Compound; Symmetry; Case; Functional; Mean outward shift of the defect site's first shell of neighbours [Å]; Largest shift of a host atom [Å]
Ti4NiAl11; P4mm, tetragonal; neutral vacant Al site (site 7 of 7), 32-atom supercell; GGA-PBE; -0.031; 0.077
HfTi3Si4; Pm; neutral Si vacancy (site 4 of 4), 32-atom cell; GGA-PBEsol; -0.025; 0.099
zinc-blende SiGe; -; neutral Si-on-Ge antisite defect, 54-atom supercell; GGA-PBEsol; -0.036; 0.036
CdHgS2; Cm, monoclinic; neutral vacant S site (next to 1 Cd and 3 Hg), 32-atom simulation cell, -2.4% equibiaxial strain parallel to (10-10); GGA-PBEsol; -0.289; 0.733
Ti3Co4Al5; Pm, monoclinic; neutral Al-on-Ti antisite defect (site 2 of 3), 24-atom supercell; GGA-PBEsol; 0.003; 0.120
Li3Ag3Cl5Br; P3m1, trigonal; neutral vacant Li site (site 1 of 3), 36-atom supercell; GGA-PBEsol; 0.137; 0.183
CuAu-I ordered InGaAs2; P-4m2, tetragonal; neutral vacant In site, 32-atom supercell; r²SCAN; -0.282; 0.329
In3GaSe3S; P3m1, trigonal; neutral Se-on-S antisite defect, 32-atom supercell; r2SCAN+D3(BJ); 0.030; 0.039
BaSr2Ti3O9; P-3m1; neutral Sr vacancy, 30-atom cell; r²SCAN; 0.035; 0.139
Sc2In2GaN5; R3m, rhombohedral; neutral vacant N site (site 2 of 5), 30-atom supercell; LDA; 0.028; 0.106
AlIn3SbAs3; R3m, rhombohedral; neutral Al-on-In antisite defect, 32-atom supercell; GGA-PBEsol; -0.136; 0.147
SrGa2H2; P-3m1, trigonal; neutral vacant Ga site, 30-atom supercell; GGA-PBE; 0.445; 0.445
tantala; Cmmm, orthorhombic; neutral vacant O site (site 3 of 3), 28-atom supercell; GGA-PBE; -0.213; 0.214
Co2NiAl3; P-3m1; neutral Co vacancy, 36-atom cell; GGA-PBE; -0.056; 0.085
In2AlGaO6; P-6m2; neutral In vacancy, 30-atom cell; GGA-PBEsol; 0.245; 0.265
magnesium arsenide; P4_2/nmc, tetragonal; neutral vacant As site (site 2 of 3), 40-atom supercell; GGA-PBEsol; -0.105; 0.370
SnGe3; P3m1; neutral Ge vacancy (site 5 of 6), 32-atom cell; GGA-PBE; -0.136; 0.756
Hf4CN3; Cmmm, orthorhombic; neutral vacant C site, 32-atom supercell; GGA-PBEsol; 0.053; 0.057
zinc orthotellurate; R3, rhombohedral; neutral vacant Zn site (site 1 of 3), 40-atom supercell; r²SCAN; 0.131; 0.244
Na6Cl5Br; P2/m, monoclinic; neutral vacant Na site (site 3 of 4), 24-atom supercell; GGA-PBE; 0.041; 0.145
Sc2In3AlN6; Pm, monoclinic; neutral vacant N site (next to 1 Al, 3 In and 2 Sc), 24-atom supercell; r²SCAN; 0.007; 0.152
CdZnO2; Cm, monoclinic; neutral vacant Cd site, 36-atom supercell, +3% in-plane biaxial strain, (10-10)-oriented in the ordered crystal's frame; GGA-PBE; 0.153; 0.262
C15 HfV2; -; neutral Hf-on-vanadium antisite defect, 24-atom supercell; r²SCAN; 0.186; 0.208
HfZrNb2O8; P422, tetragonal; neutral Hf-on-Nb antisite defect, 24-atom supercell; GGA-PBE; 0.033; 0.075
LaRu2P2; I4/mmm; neutral Ru-on-La antisite, 25-atom cell; GGA-PBE; 0.015; 0.196
TaCoSb; F-43m, cubic; neutral Co-on-Ta antisite defect, 24-atom supercell; GGA-PBE; 0.144; 0.144
SrAlGe; P-6m2; neutral Sr vacancy, 24-atom cell; r²SCAN; -0.155; 0.509
HfTaNbC3; Imm2, orthorhombic; neutral vacant C site (site 3 of 3), 30-atom supercell; GGA-PBEsol; 0.092; 0.130
chalcopyrite-type zinc germanium phosphide; -; neutral P-on-Ge antisite defect, 32-atom supercell; GGA-PBE; -0.041; 0.054
Sn3GeO8; Immm, orthorhombic; neutral vacant O site (site 1 of 3), 24-atom supercell; GGA-PBE; -0.015; 0.192
Al2Ga4P3As3; P1, triclinic; neutral Ga-on-Al antisite defect (next to 1 As and 3 P), 36-atom supercell; r²SCAN; -0.001; 0.004
GaVTe4; P2/m, monoclinic; neutral vacant Te site (next to 2 Ga and 1 V), 24-atom supercell; PBE+D3(BJ); 0.056; 0.245